optB88-vdW predicts that FeLa$_{3}$O$_{6}$ (space group Cmc2$_{1}$) (treated as non-magnetic) (remark: doubtful: it includes the strain energy of another functional's geometry) has an energy relative to the ferromagnetic start of 1943 meV per Fe atom.
HSE gives Sc2FeZn4Ge2 (space group I4/mmm) (spins alternating (001) planes) (remark: doubtful: it includes the strain energy of another functional's geometry) an energy relative to the ferromagnetic start of -2.54 meV per Fe atom.
GGA-PBEsol predicts that Cd3Y4Fe2 (space group P2/m) (spins alternating (010) planes) (remark: doubtful) has an energy relative to the ferromagnetic start of 45.42 meV per Fe atom.
r²SCAN predicts that Fe$_{4}$PtZr$_{5}$ (space group P4/mmm) (magnetic moments reversed on every other (100) plane) (remark: doubtful: it includes the strain energy of another functional's geometry) has an energy relative to the ferromagnetic start of 46.82 meV per Fe atom.
BEEF-vdW predicts that F$_{2}$Fe$_{2}$OSe$_{2}$Sr$_{2}$ (space group I4/mmm) (treated as non-magnetic) (remark: doubtful: it includes the strain energy of another functional's geometry) has an energy relative to the ferromagnetic start of 942.5 meV per Fe atom.
AM05 predicts that La2Fe2O3S2 (space group I4/mmm) (spins alternating (101) planes) (remark: doubtful: it includes the strain energy of another functional's geometry) has an energy relative to the ferromagnetic start of 45.44 meV per Fe atom.
HSE12 predicts that Fe$_{2}$Pt$_{5}$Zn (space group I4/mmm) (magnetic moments reversed on every other (110) plane) (remark: doubtful: it includes the strain energy of another functional's geometry) has an energy relative to the ferromagnetic start of 100.5 meV per Fe atom.
LAK gives Fe$_{2}$GeSbZr$_{2}$ (space group I$\bar{4}$2d) (treated as non-magnetic) (remark: doubtful: it includes the strain energy of another functional's geometry) an energy relative to the ferromagnetic start of 879.5 meV per Fe atom.
r²SCAN gives BrCs$_{2}$F$_{6}$Fe (space group I4/mmm) (treated as non-magnetic) an energy relative to the ferromagnetic start of 2406 meV per Fe atom.
optB88-vdW gives Fe$_{2}$GaLa (space group P6$_{3}$/mmc) (treated as non-magnetic) (remark: doubtful: it includes the strain energy of another functional's geometry) an energy relative to the ferromagnetic start of 96.38 meV per Fe atom.
r²SCAN predicts that Fe3Si4 (space group C2/m) (no spin) (remark: doubtful) has an energy relative to the ferromagnetic start of 256.6 meV per Fe atom.
DFT-LDA gives Fe$_{3}$Ta$_{2}$Zr (space group P4/mmm) (magnetic moments reversed on every other (100) plane) (remark: doubtful: it includes the strain energy of another functional's geometry) an energy relative to the ferromagnetic start of 7.27 meV per Fe atom.